{"formula": "GaMg2SbN4", "sg": "Pmn21", "xc": "r²SCAN+rVV10", "ρ [g/cm³]": 4.82, "E_hull (compound itself excluded from the hull) [meV/atom]": 22, "cohesive energy [eV/atom]": 4.19}